r2SCAN+rVV10 run on C1 Th2 in R-3m, No. 166 finished: volume per atom = 24.6 Å³/atom
r2SCAN+D4 run on ZrTe2 in P63mc finished: volume per atom = 32.2 Å³/atom